GaSb (space group F-43m) doped with 5.5×10²⁰ cm⁻³ Mg occupying 3.12% of the Ga sublattice, periodic array of neutral dopants, at the undoped r2SCAN+rVV10 lattice, no spin-orbit coupling | r2SCAN meta-GGA (remark: the same calculation in HSE06 missed its lab check) | Burstein–Moss shift of the undoped host at the same hole concentration in the rigid-band approximation: 0.487 eV | optical hole mass with EF shifted rigidly in the undoped host bands to give the same hole count: 0.320 mₑ | rigid-band unscreened plasma energy of the pristine host at equal hole density: 1.54 eV
gaseous MgCp(CF3), name: (cyclopentadienyl)(trifluoromethyl)magnesium | binary-encounter-Bethe (BEB) theory on Hartree-Fock orbitals with an ωB97M-V threshold (remark: not checked against measurements) | energy of the electron-impact ionisation cross-section maximum: 86 eV
gas-phase protolysis Mo((CH3)3CN)2Cl2 + HCOOH → Mo((CH3)3CN)2(HCOO)Cl + HCl | ωB97M-V//ωB97X-D3(BJ) | Eckart transmission coefficient for the highest-energy transition state at 100 °C: 1 | Eckart transmission coefficient for the highest-energy transition state at 200 °C: 1 | Eckart transmission coefficient for the highest-energy transition state at 300 °C: 1 | Eckart transmission coefficient for the highest-energy transition state at 400 °C: 1
held-flat layered hexagonal Zn0.67Mg0.33O with S on the anion site at 8.33% occupancy, stress-free, one quasi-random Zn32Mg16O44S4 cell | r2SCAN+rVV10 | effective coordination number around O: 4.3 | mean bond length at O sites: 2.027 Å
bare GaN(10-10), C atom (in C3H7O; bonded to H, O and 2 C) of reacted iPrOH (split into C3H7O (on Ga) and H (on N)), coverage 1.01 per nm² | r2SCAN on r2SCAN+rVV10 geometries (remark: other products may be lower) | Bader charge on C in the ground state: 0.60 e | QTAIM charge of C in the presence of the core hole, including the hole's charge: -0.54 e | number of electrons gained by the adsorbate on core-hole formation from Bader analysis, which overestimates the charge transfer: 0.17
tantalum mononitride (space group P-62m), substitutional In on the Ta site, the lowest of the inequivalent sites | r2SCAN meta-GGA | q_Bader(In): 0.97 e | In magnetic moment: 0 μB | relaxation volume ΔV_rel: 3.3 Å3 | d_min(In-N): 2.20 Å
elementary step RhF6* + Al* ⟶ RhF5* + AlF* on Al-precovered Rh(111) at 11.9 Al per nm², 1.01 nm² cell | r2SCAN+rVV10//rev-vdW-DF2 (remark: the same calculation in rev-vdW-DF2 missed its lab check on clean surfaces' barriers; it may split as it lands; the surface itself rearranges; the layer rearranges into a higher form than its reference, and a lower one may exist; the search may have missed a lower arrangement of the layer; the saddle is mainly another motion than the bond's breaking; the slab's lower magnetic state isn't used; further bonds break past the saddle) | energy barrier measured from the isolated adsorbed reactants: 0.54 eV
polar orthorhombic (Pca21) Hf0.5Zr0.5O2 with Sr on 6.25% of the cation sites and W on 6.25% of the cation sites, stress-free, one quasi-random Hf14Zr14Sr2W2O64 cell | HSE06 hybrid DFT (remark: not checked against measurements) | mean optical dielectric constant: 4.58
gaseous Pt(allyl)2, name: bis(allyl)platinum | CCSD(T)//ωB97X-D3(BJ) (remark: not checked against measurements; the ion is at best metastable) | EA (adiabatic, to the rearranged anion): -0.13 eV | vertical detachment energy of the rearranged negative ion: 0.34 eV
surface step CH3C(CH)CH3* → CH3CCH3* + CH* on molybdenum/silicon-terminated tetragonal MoSi2(110) | r2SCAN+rVV10//rev-vdW-DF2 (remark: the same calculation in rev-vdW-DF2 missed its lab check; the barrier may be too low, as DFT didn't follow the whole path) | activation barrier relative to the adsorbed reactant: 0.67 eV
indium gallium zinc oxide (space group R3m), substitutional Mn on the In site, ordered model, charge +1, 3 unpaired electrons | r2SCAN + T-matrix (remark: not checked against measurements; the defect's scattering is probably a little low; a charged defect's resonance can depend on the cell's size; leaves out scattering by the defect's spin or reorientation; the change in the bonds probably reaches beyond the atoms calculated; the real, disordered material conducts heat much less well) | first (lowest) phonon-scattering resonance frequency, from phase shifts, whether sharp or broad: 2.6 THz
hexagonal La2O3 (space group P-3m1), Ge on La's site next to N on O's site, charge +3, spin 1/2, on the O site with 4 La at a mean 2.39 Å, about C1 symmetry, nucleus: N with 1 O at 1.35 Å, 1 Ge at 1.91 Å and 2 La at 2.71 to 2.86 Å, part of the defect and with the most spin | r2SCAN on HSE06 geometries (remark: the sign means little, as η is near 1) | ¹⁴N nuclear quadrupole coupling constant: 4.08 MHz
silicon nitride (space group P63/m), (10-10) cleavage with H occupying interstitial sites on the fracture plane, β-Si3N4-type structure, 9.06 H per nm² or 2 per primitive cell of the plane, neutral cell, cut between atomic planes 1.24 Å apart, with Si outermost on both sides | r2SCAN meta-GGA (remark: not checked against measurements; may depend on the slab's thickness) | E_seg per H atom (bulk → relaxed cleavage surface, negative values weaken cohesion): -1.77 eV | relative shift of the relaxed separation work from the pure-crystal value: -52.2 % | relaxed cleavage energy (sum over both faces): 2.35 J/m^2
ruthenium metal (space group P63/mmc), Mo_Ru-C_i pair, 96-site supercell, 4.53 Å apart, sharing 1 host neighbour, C beside 6 Ru | r2SCAN meta-GGA | d_min(C-Ru): 1.99 Å
amorphous gallium zinc oxide (2:1 Ga:Zn) with one O replaced by Cl, at an O site originally bonded to Ga at 1.82 Å, Ga at 1.84 Å, Zn at 1.95 Å, Fermi level at the conduction band minimum, against ½Cl2 and ½O2 | DD-PBE0 (remark: a learned potential made the glass; not checked against measurements; one site in one model) | defect formation energy E^f[X^q] for q = +1: 3.13 eV
a-Al2O3-coated a-In3GaZn2O8, O atom (bonded to 1 Zn at 1.90 Å and 2 In at 1.99 to 2.08 Å; 2.9 Å from the defect's centre; 1.5 Å into the amorphous In3GaZn2O8 from the interface) at an O vacancy with added 2 H (charge +4; 2.3 Å into the amorphous In3GaZn2O8 from the interface) in a stack | r2SCAN ΔSCF on HSE06 geometries (remark: atoms' shifts narrowly missed their lab check; one small model of the interface; includes a wider rearrangement of the stack; an unsure alignment; the passivant doesn't stay bonded at the defect; the defect has rebonded away from its first site) | O 1s core-level shift relative to the same atom in the defect-free structure: 0.46 eV
α-cristobalite SiO2(101) slab with single (Q3) silanols at a coverage of 4.9 nm⁻², C atom (in C6H16O4V; bonded to H, O and 2 C; one of 2 alike) of the adsorbed product of the step O-VO(OiPr)2* + H2O → O-V(OH)2(OiPr)2* (earlier: VO(OiPr)3 binds at O-H and loses OiPr as iPrOH), coverage 0.61 per nm² | HSE06 ΔSCF on r2SCAN+rVV10 geometries (remark: its lab check passed, but had no case like this; the product may have lower forms) | binding energy Eb of the carbon 1s level with respect to the vacuum level of the surface without adsorbates (calibrated to one measured line): 292.11 eV
monoclinic hafnia, pair made of an O-site vacancy and substitutional Y on the Hf site, on the O site with 3 Hf neighbours at a mean 2.08 Å, net spin 1 μB at charge 0 and 0 μB at charge -1 | HSE06 hybrid DFT | charge-state transition level (0/-1) referenced to the VBM: 4.54 eV | charge-state transition level (0/-1) under the CBM: 1.17 eV
aluminum nitride, substitutional Hg on the Al site, charge +1, spin 1, about Cs symmetry, nucleus: Al with 4 N at 1.88 to 1.90 Å, 1.9 Å from the atom with the most spin | r2SCAN on HSE06 geometries | quadrupole coupling constant CQ(²⁷Al): 4.06 MHz | net spin within the atom's Voronoi cell: -0.001 electrons
the gas-phase oxidative addition Pt(CH3)2(CO)2 + SiH2Cl2 → PtH(SiHCl2)(CH3)2(CO)2 | ωB97X-D3(BJ) | entropy of the singlet transition state relative to the separated reactants at 298 K and 1 bar: -181.7 J/(mol K) | vibrational zero-point component of Δ‡H on the singlet PES referenced to the separated reactants: 1.9 kJ mol⁻¹
SiH2Cl2* → SiHCl2* + H* over Si-terminated tetragonal WSi2(112) in the presence of 4.8 CH3 per nm², 1.24 nm² cell | harmonic transition-state theory on rev-vdW-DF2 (remark: this method missed its lab check on clean surfaces' barriers; the surface itself rearranges; the layer rearranges into a higher form than its reference, and a lower one may exist; the saddle is mainly another motion than the bond's breaking) | log₁₀(k_−1/s⁻¹), reverse step, per site with θ = 1 for each reacting adsorbate, T = 300 °C: 1.3
amorphous In2O3, In atom (neighbours O at 1.99, 2.08, 2.11, 2.23 and 2.36 Å; nearest metal In at 3.24 Å; 2.27 Å from the defect) at an O vacancy (charge +2; the missing O was bonded to 3 In; nearest metals In at 2.3 Å, In at 2.3 Å, In at 2.6 Å, In at 3.0 Å and In at 3.5 Å) | HSE06 on r2SCAN geometries (remark: such values missed their lab check, which had only other elements; a learned potential made the glass; includes a lasting rearrangement of the glass) | ¹¹⁵In quadrupole coupling C_Q (eQV_zz/h): -405 MHz | electric-field-gradient (EFG) asymmetry η: 0.57
amorphous In-Zn-O with In:Zn = 1:2, O atom (bonded to 2 In and 2 Zn; 3.88 Å from the defect) at an O vacancy holding one H (charge -1; as H on metal; the missing O was bonded to 2 In and 2 Zn; nearest metals Zn at 1.9 Å, In at 2.1 Å, In at 2.3 Å, Zn at 2.7 Å and Zn at 3.2 Å) | r2SCAN meta-GGA (remark: not checked against measurements; a learned potential made the glass; it may ionize in a larger cell; metals trap two of the electrons, and in HSE06 such forms are almost never as stable as charge +1; without the cell's charged background, about 0.2 eV higher per unit of positive charge; with the core hole its sign may differ) | initial-state chemical shift of the O 1s binding energy from its mean in the defect-free film: 0.62 eV | ΔEB(O 1s, initial state) with respect to the same site in the defect-free cell: 0.03 eV
3C-silicon carbide, substitutional Pt on the Si site, 3C polytype, charge -1, spin 3/2, about Td symmetry, nucleus: C with 4 Si at 1.87 to 1.90 Å, 4.77 Å from the atom with the most spin, mean of 12 alike | HSE06 hybrid DFT | smallest-magnitude principal component of the carbon-13 HFC tensor: 6.31 MHz | ¹³C hyperfine tensor eigenvalue with the second-largest absolute value: 6.32 MHz | largest-magnitude principal value of the ¹³C hyperfine tensor: 8.93 MHz | core-polarization contribution to the ¹³C isotropic hyperfine coupling constant: -0.70 MHz